Within r²SCAN, monoclinic Co2MoPtSi5 (Cm, no. 8) is found to have an electronic density of states near the Fermi level (within about 0.2 eV) of 0.088 states/eV per atom.